formula	symmetry	case	method	remark	result
one Fe adatom at the triangular-microfaceted B step of the Cu(111) surface	-	-	transition-state theory on r2SCAN+rVV10	this method missed its lab check on barriers	step-down hop rate per path at 25 °C 8.7 s⁻¹; step-down hop rate per path at 100 °C 1800 s⁻¹; step-down hop rate per path at 250 °C 750000 s⁻¹; step-down hop rate per path at 400 °C 2.2e+07 s⁻¹
thermal ALD of ScSi on Sc/Si-terminated ScSi(010) (axes c < a < b) from Sc(Me-amd)Cp2, then Si2Cl6, then H2	-	doses: 10 Pa for 2 s then 100 Pa for 10 s then 100 Pa for 10 s, with 5 s purges, Me-amd: N,N'-dimethylacetamidinate	a mean-field microkinetic model on rev-vdW-DF2 (worse than guessing on published processes)	this model missed its lab check; the model has no silicide that is richer in Si; the precursor already loosens a ligand as it lands; the model has no sink for the precursor's carbon, so any that stays limits growth; some by-products' volatility is assumed; saturation is unsure, as dense layers rebuild the surface; no growth of ScSi, with solid SiC favoured; that may be false, as this functional puts deposition too far uphill	net growth per cycle (GPC) of Sc at 100 °C 0.00 atoms/nm²; net growth per cycle (GPC) of Sc at 200 °C 0.00 atoms/nm²; net growth per cycle (GPC) of Sc at 300 °C 0.00 atoms/nm²; net growth per cycle (GPC) of Sc at 400 °C 0.073 atoms/nm²
orthorhombic nickel monosilicide	Pnma	O_i diffusion, in the fastest direction, along [010], under 1 bar each of H2O and H2, as if the solution stayed dilute and no compound formed	r2SCAN+rVV10 + harmonic transition-state theory on rescaled r2SCAN geometries and vibrations	not checked against measurements	base-10 logarithm of the permeability in atoms per meter per second at 100 °C -17.1; base-10 logarithm of the permeability in atoms per meter per second at 400 °C -0.5; base-10 logarithm of the permeability in atoms per meter per second at 800 °C 7.3
amorphous In-Zn-O with In:Zn = 2:1	-	O atom (of a hydroxyl; neighbours Zn at 2.11 Å (which has 4 O), In at 2.35 Å (6 O), In at 2.44 Å (6 O); H at 0.972 Å; 0.97 Å from the defect) at interstitial H (charge +1; as a hydroxyl; nearest metals Zn at 2.4 Å, In at 2.8 Å, In at 2.8 Å, In at 2.9 Å and In at 3.2 Å)	LAK on r2SCAN geometries	such values missed their lab check; a learned potential made the glass	¹⁷O QCC (C_Q) -6.58 MHz; electric field gradient asymmetry parameter 0.18
rhombohedral bismuth selenide	R-3m	interstitial Ar atom, with the pure elements as reservoirs	HSE06	a lower state may be missing; the guest may have taken a host atom's site; not checked against measurements	formation energy at the VBM for charge state +2 1.90 eV
C on S's site beside C on S's site in the same plane in free-standing monolayer 2H-WS2	-	-	r2SCAN+rVV10	not checked against measurements	E_bind (energy cost of separating the pair) for neutral pair from neutral constituents 0.04 eV
gallium vacancy near the interface of SiO2 with the two polar faces of GaN	-	5.9 Å into the GaN from interface 1, the Ga face, (0001), of GaN against SiO2, at a site bonded to 4 N	r2SCAN	one site in one model; a metastable level in HSE06; a broken-symmetry spin state; the same calculation in HSE06 missed its lab check	E(+1/0) − E_V, with E_V of GaN 0.07 eV
aqueous Si(SiH3)3–Cl + H3O⁺ acid hydrolysis reaction (Si–Cl cleavage, cluster model of Si following a halogen etch)	-	2 further explicit waters, etchant at 1 mol/L, associative path	LC-ωPBE-D3(BJ)/SMD//B3LYP-D4	this method missed its lab check; probably too high, as the hydronium must stay beside the bond	ΔG(separated reactants → reactant complex) at 25 °C 33.4 kJ/mol; ΔG of the adduct intermediate with respect to the separate reactants at 25 °C 74.6 kJ/mol; relative Gibbs energy of the post-reaction complex (25 °C, separated reactants as zero) 75.0 kJ/mol
α-cristobalite SiO2(101) with 4.9 single silanols per nm²	-	band of the skeletal bend at CH bonded to two C and Hf (mixed with the skeletal bend at C bonded to three C and Hf; Hf-C stretch of C bonded to three C and Hf; the 3rd highest in wavenumber of 3 such; 2 modes per cell) at the reacting site after the step O-H* + Hf(MeCp)2Me(OMe) → O-Hf(MeCp)2Me* + MeOH, 1.6 nm² cell	r2SCAN+rVV10	not checked against measurements; the product may have lower forms	IR intensity per cell with the field normal to the surface 1.6 km/mol
cluster of 3 Al atoms on the bare TaC(100) surface	-	unreacted with the surface	PBEsol	the same calculation in r2SCAN+rVV10 missed its lab check	energy of the heaped or upright form relative to the flat-lying form 1.13 eV
hexagonal cadmium selenide	P6_3mc	wurtzite structure, in tension along [10-10], other stresses relaxed	r2SCAN	-	lateral strain in the [-12-10] direction at 22.5% elongation -3.9 %
ScF3(100) at its fivefold site	-	reaction Sc(OH)3* → Sc vacancy + Sc(OH)3(g) at a top Sc atom (originally bonded to 5 F), 1.62 nm² cell	rev-vdW-DF2//r2SCAN+rVV10	not checked against measurements; includes a rearrangement of the surface; the vacancy's form may be peculiar to r2SCAN+rVV10	etch product desorption energy 5.35 eV
reaction Mo((CH3)3CN)2Cl2* → Mo((CH3)3CN)Cl2* + (CH3)3CN* on Mo(110) precovered with 2.3 (CH3)3CN per nm²	-	1.75 nm² cell	optB88-vdW//rev-vdW-DF2	the same calculation in rev-vdW-DF2 missed its lab check on clean surfaces' barriers; it may split as it lands; the barrier may be too high, as the path starts above the reactants' lowest state	forward activation barrier from the adsorbed reactant 1.66 eV
shorted FeCAP made of (001)-oriented Pca21 Hf0.5Zr0.5O2 and (111)-oriented, nitrogen-terminated TiN electrodes	-	8 cation planes thick, ordered alloy, rock-salt TiN strained to fit the film, abrupt single-domain model, polarization counted from cubic fluorite, with 1 O removed for each outermost cation at its top interface, at the bottom electrode	TASK on r2SCAN+rVV10 geometries	the same calculation in r2SCAN+rVV10 missed its lab check; an electrode reconstructed; includes any change in the interface's bonding	electron barrier change ΔΦ_n upon polarization switching (away from the electrode minus toward it) -3.20 eV
zinc-blende InP	F-43m	Se on P's site next to a vacancy of In, charge -1, spin 1/2, about Cs symmetry	PBEsol on HSE06 geometries	-	total spin-up minus spin-down population of the In atoms 0.06 electrons; total spin-up minus spin-down population of the P atoms 0.93 electrons; total spin-up minus spin-down population of the Se atoms 0.01 electrons
amorphous Ga-Zn-O with Ga:Zn = 2:1	-	Ga atom (neighbours O at 1.81, 1.87 and 1.91 Å; nearest metal Zn at 3.00 Å; 1.74 Å from the defect) with the most spin in its sphere at an O vacancy (charge +1; the missing O was bonded to 2 Ga and 1 Zn; nearest metals Ga at 1.7 Å, Ga at 1.8 Å, Zn at 2.1 Å, Zn at 3.1 Å and Ga at 3.3 Å)	HSE06 on r2SCAN geometries	not checked against measurements; a learned potential made the glass; this method's Ga and In couplings were 30 to 70% too small in two measured radicals; the isotropic part lacks core polarization; this form is never the stable one in HSE06	isotropic ⁶⁹Ga hyperfine interaction A_iso 1654 MHz; smallest-magnitude principal component of the ⁶⁹Ga HFC tensor 1594 MHz; ⁶⁹Ga HFC tensor principal value of intermediate magnitude 1595 MHz; principal value of A(⁶⁹Ga) with the largest magnitude 1772 MHz
(001)-oriented monoclinic HfO2 after surface hydroxylation (7.6 × 10¹⁴ OH/cm² in bridging sites)	-	O atom (bonded to O and Hf of the surface; accepting an H bond from O) of adsorbed atomic O, coverage 0.95 per nm²	r2SCAN on r2SCAN+rVV10 geometries	less sure, as electrons probably drifted into a level that the hole pulls down	Bader charge of O with the core hole (hole charge included) -0.32 e; number of electrons gained by the adsorbate on core-hole formation from Bader analysis, which overestimates the charge transfer 0.71
reaction CuI* → Cu* + I* on Al/Cu-terminated θ-CuAl2(101)	-	-	rev-vdW-DF2	this method puts whole depositions too far uphill	Δ_rE for separately adsorbed species -0.10 eV
bare RuAl(110) surface	-	ordered monolayer of the amine C8H19N (R-NH2 → RNH2*, R = octyl), 3.19 molecules per nm², 2 per cell	optB88-vdW on rev-vdW-DF2 geometries	not checked against measurements; r2SCAN+rVV10's magnetism here may be an artefact	per-molecule reaction energy ΔE_r (from the uncoated surface and gaseous reactant, ΔE_r < 0 favorable) -1.94 eV
C on Si's site near the interface of nitrided SiO2 on 4H-SiC(11-20)	-	6.8 Å into the 4H-SiC from interface 1, at a site bonded to 4 C	HISS	one site in one model; shallow levels aren't counted	charge state of lowest formation energy for E_F from E_v to E_c of 4H-SiC 0.00 e
SiH2(NEt2)2 adsorbed on fluorinated bixbyite Y2O3(111), with 3.1 bridging F per nm²	-	coverage 0.52 per nm², intact	ωB97M-V//r2SCAN+rVV10	not checked against measurements	adsorbate binding energy E_b (more negative = stronger binding) -2.11 eV
hexagonal rhenium	P6_3/mmc	in tension along [10-10], other stresses relaxed	r2SCAN	in r2SCAN the structure is unstable, or nearly so, even before it's strained	lateral strain ε_lat normal to the plane containing the load axis and [-12-10] at 15% longitudinal tensile strain -4.3 %; lateral strain ε_lat normal to the plane containing the load axis and [-12-10] at 17.5% longitudinal tensile strain -5.1 %; lateral strain ε_lat normal to the plane containing the load axis and [-12-10] at 20% longitudinal tensile strain -5.8 %; lateral strain ε_lat normal to the plane containing the load axis and [-12-10] at 22.5% longitudinal tensile strain -6.7 %; lateral strain ε_lat normal to the plane containing the load axis and [-12-10] at 25% longitudinal tensile strain -7.6 %; lateral strain ε_lat normal to the plane containing the load axis and [-12-10] at 27.5% longitudinal tensile strain -8.7 %
the gas-phase dissociative ionization e⁻ + SbMe2(OSiMe3) → SbMe2⁺ + OSiMe3 + 2 e⁻	-	-	r2SCAN-D4//ωB97X-D3(BJ)	not checked against measurements	thermodynamic threshold (T = 0 K) 11.13 eV
In-Ga-Zn oxide (amorphous, 5:1:6 metal atomic ratio)	-	In atom (bonded to 5 O; 2.56 Å from the defect) at interstitial H (charge +1; as a hydroxyl; nearest metals In at 2.5 Å, In at 2.6 Å, In at 2.7 Å, Ga at 2.7 Å and Zn at 3.0 Å)	r2SCAN	such values missed their lab check, which had only other elements; a learned potential made the glass	indium-115 quadrupolar coupling C_Q 168 MHz; electric field gradient asymmetry parameter 0.77